Simulation summary

When an O atom (bonded to 1 Ga and 3 Zn; to 1 Ga and 2 Zn without the defect; 3.57 Å from the defect) at an O vacancy holding one H (charge +1; as H on metal; the missing O was bonded to 2 Ga and 1 Zn; nearest metals Zn at 2.0 Å, Ga at 2.5 Å, Ga at 3.3 Å, In at 3.6 Å and In at 3.7 Å) in low-density non-crystalline InGaZnO4 (mass density 4.75 g/cm³) is calculated with HSE06 on r2SCAN geometries (remark: such values missed their lab check; a learned potential made the glass; includes a lasting rearrangement of the glass; the sign means little, as η is near 1), the quadrupole coupling C_Q of ¹⁷O is 3.81 MHz.